According to PBEsol, monoclinic Ta-Mo-Cr compound TaMo6Cr (C2/m) (Cmmm order) has a near-Fermi-level density of states (DOS, window half-width ≈ 0.4 eV) of 0.607 states/eV per atom.
At the r2SCAN+D3(BJ) level, trigonal Pt2TiS2Se4 (P-3m1) (-1% biaxial strain in the (0001) plane) shows a theoretical band-gap energy of 0.0 eV.
At the PBEsol level, orthorhombic nickel zinc arsenide (NiZnAs) (Pmn2_1) shows a near-Fermi-level density of states (DOS, window half-width ≈ 0.4 eV) of 0.409 states/eV per atom and a ΔE relative to F-43m of 55.27 meV per atom.
According to optB88-vdW, rhombohedral Nb-Ta-Mo compound Nb3Ta2Mo2 (R-3m) has a near-Fermi-level density of states (DOS, window half-width ≈ 0.2 eV) of 0.970 states/eV per atom.
According to r2SCAN, tetragonal cobalt nickel antimonide (CoNi6Sb) (P4/mmm) (-0.5% biaxial strain in the (110) plane) has a strain perpendicular to the (110) plane of 0.425 %.
According to MACE-MPA-0 (machine-learned potential), monoclinic cobalt platinum ruthenium silicide (CoPtRu6Si8) (Pm) (remark: without LO-TO splitting) has a top zone-centre optical mode of 405 cm^-1.
According to OFR2, trigonal chromium molybdenum phosphide (CrMoP2) (P-3m1) has a theoretical band-gap energy of 0.0 eV.
At the rVV10 level, C6H4BrN3 (Fdd2) shows a cell volume per atom of 12 A^3/atom.